Simulation summary

Formula & Space group & Case & Method & Remark & Result \\
\hline
Rh5Cu & P-3m1 & wavelength: 800, thickness: 10 & DFT (r2SCAN) & - & minimum plasma frequency over polarization directions 6.18 eV; ω$_p$,mid/ω$_p$,max (principal values) 1; reflectance (800 nm) 83 %; Q$_{LSP}$ (−ε′/ε″) at 800 nm 1.07; perceptual lightness L* 91; redness (a*) 1 \\
AgZnGaTe$_3$ & C222$_1$, No. 20 & temperature: 600, bands: hse06, carriers: holes, doping: 19 & AMSET without the carriers' screening of phonons (r²SCAN's bands fitted to HSE06's, with spin-orbit coupling) & - & p-type Seebeck coefficient S (10¹⁹ cm⁻³, 600 K, AMSET) 355 μV K⁻¹; (S²σ)_max for hole doping (AMSET, T = 600 K) 18.0 μW/(cm K²); maximum p-type power factor along the best axis at 600 K from AMSET 19.0 μW/(cm K²); p-type power factor anisotropy at 600 K (AMSET, best-axis peak over worst-axis value at the same doping) 1.2; peak p-type ZT at 600 K with an assumed lattice thermal conductivity 0.67 \\
Pt8Au & P-3m1 & - & r²SCAN+rVV10 & the magnetic order is undecided & total magnetic moment per atom 0.20 μ_B/atom \\
Ti$_3$Ta$_2$C$_4$ & C2/m, No. 12 & - & DFT (r2SCAN) & - & G-modulus 165 GPa; E 400 GPa \\